Formula	Case	Theory	Remark	Result
amorphous Ga-Zn oxide (Ga:Zn = 1:1)	O atom (bonded to 2 Ga and 1 Zn; 1.53 Å from the defect) at interstitial H (charge +1; as a hydroxyl; nearest metals Zn at 2.3 Å, Ga at 2.3 Å, Zn at 2.4 Å, Ga at 2.6 Å and Ga at 2.6 Å)	DFT-r2SCAN	such values missed their lab check; a learned potential made the glass	¹⁷O quadrupolar coupling constant C_Q 3.54 MHz; asymmetry η$_Q$ of the quadrupole coupling tensor 0.55
a-InGaZnO (In:Ga:Zn = 1:4:1)	O atom (bonded to 2 Ga and 1 Zn at 1.83 to 1.94 Å), quenched structure 6, no defects	r2SCAN with semicore states	such values missed their lab check; a learned potential made the glass	¹⁷O quadrupolar coupling constant C_Q 4.89 MHz
a-InGaO (In:Ga = 1:5)	O atom (bonded to 1 In and 2 Ga; 2.94 Å from the defect) at an O vacancy holding one H (charge +1; as H on metal; the missing O was bonded to 1 In and 2 Ga; nearest metals Ga at 1.6 Å, Ga at 2.0 Å, In at 2.5 Å, Ga at 3.3 Å and Ga at 3.6 Å)	HSE06 on r2SCAN geometries	such values missed their lab check; a learned potential made the glass	¹⁷O quadrupolar coupling constant C_Q 5.60 MHz
amorphous Ga$_2$O$_3$ (a-Ga$_2$O$_3$)	O atom (bonded to 3 Ga; 2.86 Å from the defect) at interstitial H (charge -1; as H on metal; nearest metals Ga at 1.6 Å, Ga at 2.0 Å, Ga at 3.1 Å, Ga at 3.6 Å and Ga at 3.6 Å)	LAK on r2SCAN geometries	such values missed their lab check; a learned potential made the glass; usually not the lowest form at this charge	¹⁷O quadrupolar coupling constant C_Q 5.07 MHz
a-InGaO (In:Ga = 2:1)	O atom (bonded to 3 In and 1 Ga; 3.33 Å from the defect) at interstitial H (charge -1; as H on metal; nearest metals In at 1.9 Å, In at 2.0 Å, In at 2.3 Å, Ga at 3.2 Å and In at 3.3 Å)	HSE06 on r2SCAN geometries	such values missed their lab check; a learned potential made the glass; usually not the lowest form at this charge	¹⁷O quadrupolar coupling constant C_Q -2.77 MHz
a-InGaZnO (In:Ga:Zn = 10:1:1)	O atom (bonded to 4 In at 2.09 to 2.21 Å), quenched structure 6, no defects	LAK on r2SCAN geometries	such values missed their lab check; a learned potential made the glass	¹⁷O quadrupolar coupling constant C_Q 2.02 MHz
a-InZnO (In:Zn = 2:1)	O atom (bonded to 2 In and 2 Zn; 2.60 Å from the defect) at an O vacancy with one H 2.7 Å away (charge -1; as H on metal; the missing O was bonded to 3 In and 1 Zn; the metals nearest to the vacant site are In at 1.5 Å, In at 2.1 Å, Zn at 2.2 Å, In at 2.4 Å and In at 3.7 Å)	LAK on r2SCAN geometries	such values missed their lab check; a learned potential made the glass; it may ionize in a larger cell; metals trap two of the electrons, and in HSE06 such forms are almost never as stable as charge +1	¹⁷O quadrupolar coupling constant C_Q 1.63 MHz
non-crystalline InGaZnO$_4$ formed by cooling at 3 kelvin per picosecond	O atom (bonded to 1 In, 1 Ga and 2 Zn; 1.86 Å from the defect) at interstitial H (charge +1; as a hydroxyl; nearest metals In at 2.6 Å, In at 2.6 Å, In at 2.6 Å, Zn at 2.7 Å and Zn at 3.0 Å)	HSE06 on r2SCAN geometries	such values missed their lab check; a learned potential made the glass	¹⁷O quadrupolar coupling constant C_Q 2.42 MHz
a-InGaZnO (In:Ga:Zn = 2:1:3)	O atom (bonded to 1 In and 3 Zn; 2.93 Å from the defect) at an O vacancy (charge 0; the missing O was bonded to 3 In and 1 Zn; nearest metals In at 1.9 Å, Zn at 2.3 Å, In at 2.4 Å, In at 2.5 Å and Zn at 2.8 Å)	LAK on r2SCAN geometries	such values missed their lab check; a learned potential made the glass; it may ionize in a larger cell; the sign means little, as η is near 1	¹⁷O quadrupolar coupling constant C_Q -2.42 MHz
a-InGaZnO (In:Ga:Zn = 1:3:6)	O atom (bonded to 1 Ga and 3 Zn; 3.64 Å from the defect) at interstitial H (charge -1; as a hydroxyl; nearest metals Ga at 2.3 Å, Zn at 2.3 Å, Zn at 2.6 Å, Zn at 2.7 Å and Zn at 2.8 Å)	LAK on r2SCAN geometries	such values missed their lab check; a learned potential made the glass; metals trap two of the electrons, and in HSE06 such forms are almost never as stable as charge +1	¹⁷O quadrupolar coupling constant C_Q 1.67 MHz
amorphous In-Zn oxide (In:Zn = 1:3)	O atom (bonded to 4 Zn; 2.95 Å from the defect) at interstitial H (charge -1; as a hydroxyl; nearest metals Zn at 2.5 Å, Zn at 2.6 Å, Zn at 2.7 Å, Zn at 2.7 Å and Zn at 2.8 Å)	DFT-r2SCAN	such values missed their lab check; a learned potential made the glass; it may ionize in a larger cell; metals trap two of the electrons, and in HSE06 such forms are almost never as stable as charge +1; includes a lasting rearrangement of the glass; the sign means little, as η is near 1	¹⁷O quadrupolar coupling constant C_Q -1.34 MHz; asymmetry η$_Q$ of the quadrupole coupling tensor 0.97
a-InGaO (In:Ga = 3:1)	O atom (bonded to 4 In; to 5 In without the defect; 2.55 Å from the defect) at an O vacancy (charge +2; the missing O was bonded to 3 In and 1 Ga; nearest metals In at 2.1 Å, Ga at 2.4 Å, In at 2.5 Å, In at 2.7 Å and Ga at 3.3 Å)	DFT-r2SCAN	such values missed their lab check; a learned potential made the glass	¹⁷O quadrupolar coupling constant C_Q -2.51 MHz; asymmetry η$_Q$ of the quadrupole coupling tensor 0.80
a-GaZnO (Ga:Zn = 5:1)	O atom (of a hydroxyl; neighbours Ga at 1.83 Å (which has 4 O), Ga at 1.92 Å (3 O); H at 1.054 Å; 1.05 Å from the defect) at interstitial H (charge -1; as a hydroxyl; nearest metals Ga at 2.3 Å, Ga at 2.4 Å, Ga at 2.6 Å, Ga at 2.7 Å and Zn at 3.1 Å)	HSE06 on r2SCAN geometries	such values missed their lab check; a learned potential made the glass; metals trap two of the electrons	¹⁷O quadrupolar coupling constant C_Q 6.10 MHz; asymmetry η$_Q$ of the quadrupole coupling tensor 0.46
a-InGaZnO (In:Ga:Zn = 1:1:2)	O atom (bonded to 1 In, 1 Ga and 2 Zn; 3.68 Å from the defect) at an O vacancy holding two H (charge +2; as one H on metal and a hydroxyl; the missing O was bonded to 1 Ga and 2 Zn; nearest metals Ga at 1.9 Å, Zn at 2.0 Å, Zn at 2.5 Å, Ga at 3.3 Å and Zn at 3.4 Å)	DFT-r2SCAN	such values missed their lab check; a learned potential made the glass	¹⁷O quadrupolar coupling constant C_Q 2.13 MHz; asymmetry η$_Q$ of the quadrupole coupling tensor 0.75
a-GaZnO (Ga:Zn = 1:5)	O atom (bonded to 4 Zn; 3.57 Å from the defect) at an O vacancy (charge +2; the missing O was bonded to 1 Ga and 3 Zn; nearest metals Zn at 2.3 Å, Zn at 2.4 Å, Zn at 2.5 Å, Ga at 3.1 Å and Zn at 3.4 Å)	DFT-r2SCAN	such values missed their lab check; a learned potential made the glass; includes a lasting rearrangement of the glass	¹⁷O quadrupolar coupling constant C_Q 1.66 MHz; asymmetry η$_Q$ of the quadrupole coupling tensor 0.77
amorphous In-Zn oxide (In:Zn = 1:5)	O atom (bonded to 1 In and 3 Zn; 2.53 Å from the defect) at an O vacancy holding two H (charge 0; as two H on metals; the missing O was bonded to 2 In and 2 Zn; nearest metals Zn at 2.1 Å, Zn at 2.1 Å, In at 2.2 Å, In at 2.8 Å and Zn at 3.2 Å)	DFT-r2SCAN	such values missed their lab check; a learned potential made the glass	¹⁷O quadrupolar coupling constant C_Q 2.15 MHz; asymmetry η$_Q$ of the quadrupole coupling tensor 0.18